- gaseous Ir(CO)(NO), name: carbonyl(nitrosyl)iridium: CCSD(T)//ωB97X-D3(BJ) (remark: not checked against measurements; spin-contaminated) adiabatic ionization energy 8.82 eV
- gaseous BH2I, name: iodoborane: r²SCAN-D4//ωB97X-D3(BJ) adiabatic ionization energy 9.73 eV
- gaseous H3PO3, name: phosphonic acid: ωB97M-V//ωB97X-D3(BJ) (remark: not checked against measurements) adiabatic ionization energy 10.62 eV
- gaseous Al(iBu)2, name: diisobutylaluminium: CCSD(T)//ωB97X-D3(BJ) adiabatic ionization energy 5.66 eV
- gaseous WO(NH2), name: amidooxotungsten: PBE0-D3(BJ)//ωB97X-D3(BJ) (remark: not checked against measurements; a ground state's spin is unsure) adiabatic ionization energy 7.67 eV, adiabatic electron affinity 1.08 eV, anion vertical detachment energy 1.15 eV
- gaseous TeCl(NEtMe), name: chloro(ethylmethylamido)tellurium: PBE0-D3(BJ)//ωB97X-D3(BJ) (remark: not checked against measurements; the ion is at best metastable) adiabatic ionization energy 7.59 eV
- gaseous RhCp(OH2), name: aqua(cyclopentadienyl)rhodium: B2GP-PLYP-D3(BJ)//ωB97X-D3(BJ) (remark: not checked against measurements) adiabatic ionization energy 5.69 eV, vertical electron affinity 0.15 eV, adiabatic electron affinity (the anion is in loosely held pieces) 0.42 eV, anion vertical detachment energy (the anion is in loosely held pieces) 1.02 eV
- gaseous C5F9 (SMILES F[C]1C(F)(F)C(F)(F)C(F)(F)C1(F)F): ωB97M-V//ωB97X-D3(BJ) (remark: not checked against measurements) adiabatic ionization energy 10.03 eV
- gaseous CH3CHCF3: ωB97M-V//ωB97X-D3(BJ) (remark: not checked against measurements) adiabatic ionization energy 8.75 eV
- gaseous GaMe2(NHtBu), name: (tert-butylamido)dimethylgallium: B2GP-PLYP-D3(BJ)//ωB97X-D3(BJ) (remark: not checked against measurements) adiabatic ionization energy 7.67 eV
- gaseous MnCl2, name: manganese dichloride: B2GP-PLYP-D3(BJ)//ωB97X-D3(BJ) (remark: not checked against measurements; spin-contaminated) adiabatic ionization energy 10.96 eV, vertical electron affinity 1.25 eV, adiabatic electron affinity 1.28 eV, anion vertical detachment energy 1.30 eV
- gaseous Cu(O2CH)2, name: bis(formato)copper: ωB97M-V//ωB97X-D3(BJ) (remark: not checked against measurements) adiabatic ionization energy 10.10 eV
- gaseous SiH(OtBu), name: (tert-butoxo)hydridosilicon: ωB97M-V//ωB97X-D3(BJ) (remark: not checked against measurements) adiabatic ionization energy 8.05 eV
- gaseous GaBr2I, name: dibromoiodogallium: B2GP-PLYP-D3(BJ)//ωB97X-D3(BJ) (remark: not checked against measurements) adiabatic ionization energy 9.77 eV, adiabatic electron affinity 2.01 eV
- gaseous EtPO3H2, name: ethylphosphonic acid: r²SCAN-D4//ωB97X-D3(BJ) (remark: not checked against measurements) adiabatic ionization energy 9.84 eV
- gaseous Mg(OSiMe3), name: (trimethylsiloxo)magnesium: ωB97M-V//ωB97X-D3(BJ) (remark: not checked against measurements) adiabatic ionization energy (the cation is rearranged) 6.94 eV